MgPtZn2 (Pnma, no. 62) was studied in r²SCAN, where its EFG Vzz (Pt) equals 17.2 ×10²¹ V/m² and its EFG asymmetry parameter η at the Pt site equals 0.62.
Within r2SCAN+rVV10, KHg2RhBr8 (P-1, no. 2) is found to have an EFG Vzz (Hg) of -21.2 ×10²¹ V/m² and an EFG asymmetry parameter η at the Hg site of 0.85.
Y2Cu2Au (C2/m, no. 12) was studied in r²SCAN, where its EFG Vzz (Au) equals -18.3 ×10²¹ V/m², its EFG asymmetry parameter η at the Au site equals 0.89, its absolute value of the nuclear quadrupole coupling constant of gold equals 242 MHz and its highest ν_NQR(Au) equals 136 MHz.
Rb5AuO2 (Cmcm, no. 63) was studied in r2SCAN+rVV10, where its EFG Vzz (Au) equals 0.99 ×10²¹ V/m², its EFG asymmetry parameter η at the Au site equals 0.12, its absolute value of the nuclear quadrupole coupling constant of gold equals 13.0 MHz and its highest ν_NQR(Au) equals 6.53 MHz.
Within r²SCAN, Ba5In2Al2IrO13Cl (P63/mmc, no. 194) is found to have an EFG Vzz (Ir) of -43.2 ×10²¹ V/m², an EFG asymmetry parameter η at the Ir site of 0.04, an absolute value of the nuclear quadrupole coupling constant of iridium of 853 MHz and a highest ν_NQR(Ir) of 427 MHz.
Within r²SCAN, Au2CuAl (P4/mmm, no. 123) is found to have an EFG Vzz (Au) of -8.49 ×10²¹ V/m², an EFG asymmetry parameter η at the Au site of 0.41, an absolute value of the nuclear quadrupole coupling constant of gold of 112 MHz and a highest ν_NQR(Au) of 57.7 MHz.
Within r²SCAN, Bi2PtIrO8 (P2/m, no. 10) is found to have an EFG Vzz (Ir) of 12.6 ×10²¹ V/m² and an EFG asymmetry parameter η at the Ir site of 0.20.
Co5Pt (Amm2, no. 38) was studied in r²SCAN, where its EFG Vzz (Pt) equals -8.16 ×10²¹ V/m² and its EFG asymmetry parameter η at the Pt site equals 0.61.
Mn2CoAu (P4/mmm, no. 123) was studied in r²SCAN, where its EFG Vzz (Au) equals -21.7 ×10²¹ V/m², its EFG asymmetry parameter η at the Au site equals 0.00, its absolute value of the nuclear quadrupole coupling constant of gold equals 288 MHz and its highest ν_NQR(Au) equals 144 MHz.
NiIr3B3 (R-3, no. 148) was studied in r²SCAN, where its EFG Vzz (Ir) equals 14.3 ×10²¹ V/m² and its EFG asymmetry parameter η at the Ir site equals 0.86.
RbHgAuS2 (P2/c, no. 13) was studied in r2SCAN+rVV10, where its EFG Vzz (Hg) equals 17.8 ×10²¹ V/m² and its EFG asymmetry parameter η at the Hg site equals 0.42.
Within r2SCAN+U, CuOsF6 (P-1, no. 2) is found to have an EFG Vzz (Os) of 21.1 ×10²¹ V/m² and an EFG asymmetry parameter η at the Os site of 0.06.